niobium at the Σ5 (210)[001] symmetric tilt grain boundary in fcc iridium, solute on the Ir site 1.8 Å away from the interface plane, boundary area of 0.83 nm² per solute atom by DFT (r2SCAN) (remark: this method missed its lab check) -> E_seg vs. substitutional solute in bulk Ir (E_seg < 0: segregation favored) -0.12 eV